First-principles data

At the r²SCAN level, trigonal La3OS2 (P-3m1, #164) shows an energy of formation of -2.58 eV/atom.

At the r²SCAN level, orthorhombic Mg3MnRh4 (Pmmm, #47) shows an energy of formation of -0.47 eV/atom.

According to r²SCAN, Zr3SnC2 (P63/mmc) has an energy of formation of -0.95 eV/atom.

According to r²SCAN+rVV10, orthorhombic ordered LiI0.25Br0.5Cl0.25 (Pmn2_1, #31) has an energy of formation of -1.72 eV/atom.

At the r²SCAN+rVV10 level, triclinic C13H14O3S (P-1, #2) shows an energy of formation of -0.24 eV/atom.

At the r²SCAN level, cubic Ba6O8Po (Fm-3m, #225) shows an energy of formation of -2.49 eV/atom.

According to r²SCAN, orthorhombic Cr2Ni3Rh3 (Pmmm, #47) has an energy of formation of -0.06 eV/atom.

At the r²SCAN level, rhombohedral Ag2La3Pt7 (R-3m, #166) shows an energy of formation of -0.89 eV/atom.